Computed values

Neutral V_Pd (site 2 of 2) in Pd3Au12In (space group P4/mmm, No. 123) (32-atom cell, chemical potentials of the pure elements) was studied in LDA (remark: doubtful: it includes the strain energy of another functional's geometry), where its formation energy equals 1.39 eV. A neutral Se interstitial in ZrTi4Se10 (space group P-3m1) (45-atom cell, from the pure elements) was studied in rVV10, where its formation energy equals 1.77 eV. Neutral Cd_Al in CuCdAlS3 (space group Cm, No. 8) (36-atom cell, chemical potentials of the pure elements) was studied in GGA-PBEsol, where its formation energy equals 1.71 eV. Within r²SCAN, neutral V_Se in CdZn3S3Se (space group P3m1, No. 156) (32-atom cell, chemical potentials of the pure elements) is found to have a formation energy of 1.59 eV. Within GGA-PBEsol, a neutral Co vacancy (9-fold site) in Sc3Co2In4 (space group P-6) (27-atom cell, from the pure elements) is found to have a formation energy of 1.33 eV. Within SevenNet-0 (machine-learned potential), neutral Ga_i in GaBNP (space group P3m1, No. 156) (36-atom cell, chemical potentials of the pure elements) is found to have a formation energy of 2.51 eV. Neutral O_i in HfTi3O8 (space group C222, No. 21) (36-atom cell, chemical potentials of the pure elements) was studied in GGA-PBEsol, where its formation energy equals 0.99 eV. Within LDA, a neutral H interstitial in Tl2Au4S3 (space group Pmmn) (36-atom cell, from the pure elements) (remark: doubtful: it includes the strain energy of another functional's geometry) is found to have a formation energy of 0.91 eV. Within HSE, neutral Sn_Se (next to 3 Pb and 3 Sn) in Pb2SnS2Se (space group P1, No. 1) (36-atom cell, chemical potentials of the pure elements) is found to have a formation energy of 2.06 eV. Within PET-OMAD-S (machine-learned potential), neutral V_Sn in AgAu3Sn (space group C2/c, No. 15) (30-atom cell, chemical potentials of the pure elements) is found to have a formation energy of 1.13 eV. Within MS-PBEl, neutral V_C (next to 1 Hf, 4 Nb and 1 Ta) in HfTaNbC3 (space group P4mm, No. 99) (48-atom cell, chemical potentials of the pure elements) (remark: doubtful: it includes the strain energy of another functional's geometry) is found to have a formation energy of 0.39 eV. Neutral V_Se (site 3 of 4) in Pb5Sn2Se7 (space group Immm, No. 71) (28-atom cell, chemical potentials of the pure elements) was studied in HSE (remark: doubtful: it includes the strain energy of another functional's geometry), where its formation energy equals 2.38 eV. Neutral As_i in Sr2Pd3AsP2 (space group Immm, No. 71) (32-atom cell, chemical potentials of the pure elements) was studied in r²SCAN, where its formation energy equals 1.98 eV. Neutral V_Ca in Ca2Zn2SiGe (space group P-6m2, No. 187) (24-atom cell, chemical potentials of the pure elements) was studied in r²SCAN, where its formation energy equals 3.58 eV. Within HSE, neutral V_Ca in BaCaMg (space group I4mm, No. 107) (27-atom cell, chemical potentials of the pure elements) (remark: doubtful: it includes the strain energy of another functional's geometry) is found to have a formation energy of 1.08 eV. Within r²SCAN, a neutral O interstitial in Ru2CuAl3 (space group P4/mmm) (24-atom cell, from the pure elements) (remark: doubtful) is found to have a formation energy of -2.24 eV. Within optPBE-vdW, neutral V_In in Mg3Ni2In2 (space group R-3m, No. 166) (28-atom cell, chemical potentials of the pure elements) (remark: doubtful: this method may have relaxed the cell to another structure than the given one) is found to have a formation energy of 1.42 eV. Within GGA-PBEsol, neutral Ag_Se in Ag3AsSe4 (space group P-43m, No. 215) (32-atom cell, chemical potentials of the pure elements) is found to have a formation energy of 1.02 eV. Neutral Ga_P (site 1 of 3) in Ga4P3As (space group Cc, No. 9) (32-atom cell, chemical potentials of the pure elements) was studied in r²SCAN (remark: doubtful), where its formation energy equals 2.26 eV. Neutral P_Al (site 3 of 3) in InAl3P3As (space group Cm, No. 8) (48-atom cell, chemical potentials of the pure elements) was studied in OFR2 (remark: doubtful: it includes the strain energy of another functional's geometry), where its formation energy equals 3.02 eV. Neutral Si_i in SnSi15 (space group P3m1, No. 156) (supercell size: 64 atoms, chemical potential limit: Si-rich) was studied in LDA (remark: doubtful: it includes the strain energy of another functional's geometry), where its formation energy equals 1.78 eV. Neutral V_Se (site 5 of 5) in Cd8S2Se5Te (space group Cm, No. 8) (32-atom cell, chemical potentials of the pure elements) was studied in r²SCAN, where its formation energy equals 2.89 eV. Within rev-vdW-DF2, neutral Sc_Ru in Sc3Ru3Ge2Si (space group P-62m, No. 189) (27-atom cell, chemical potentials of the pure elements) (remark: doubtful: it includes the strain energy of another functional's geometry) is found to have a formation energy of 1.23 eV. A neutral Nb-on-Mo antisite (next to 3 C and 3 N) in NbMo3C2N2 (space group P-6m2) (32-atom cell, from the pure elements) was studied in MACE-MPA-0 (machine-learned potential), where its formation energy equals -1.06 eV. Within optB88-vdW, neutral Zn_Cd (site 2 of 3) in Cd3Hg2ZnTe6 (space group P1, No. 1) (36-atom cell, chemical potentials of the pure elements) (remark: doubtful: it includes the strain energy of another functional's geometry) is found to have a formation energy of -0.13 eV. Within PET-OMAD-S (machine-learned potential), neutral In_Y (13-fold site) in Y6RuIn2 (space group P-62m, No. 189) (54-atom cell, chemical potentials of the pure elements) is found to have a formation energy of -0.02 eV. Neutral V_Al (site 2 of 3) in InGaAl3P5 (space group P1, No. 1) (40-atom cell, chemical potentials of the pure elements) was studied in HSE (remark: doubtful: it includes the strain energy of another functional's geometry), where its formation energy equals 5.66 eV. Within r2SCAN+rVV10, neutral V_N in Sc9Al3N2 (space group P-3m1, No. 164) (28-atom cell, chemical potentials of the pure elements) (remark: doubtful: it includes the strain energy of another functional's geometry) is found to have a formation energy of 5.10 eV. Within GGA-PBEsol, a neutral O interstitial in Ca6TiO8 (space group Fm-3m) (30-atom cell, from the pure elements) is found to have a formation energy of 0.57 eV. Neutral V_Cu in BaCuZnAl (space group R3m, No. 160) (32-atom cell, chemical potentials of the pure elements) was studied in GGA-PBEsol, where its formation energy equals 0.78 eV. Within r²SCAN, neutral Ne_i in Y2Sn3Sb (space group I41/amd, No. 141) (24-atom cell, chemical potentials of the pure elements) is found to have a formation energy of 2.79 eV. Neutral V_Ge (next to 4 Sn) in Sn3Ge5 (space group P-4m2, No. 115) (supercell size: 32 atoms, chemical potential limit: Sn-rich) was studied in SevenNet-l3i5 (machine-learned potential), where its formation energy equals 0.92 eV.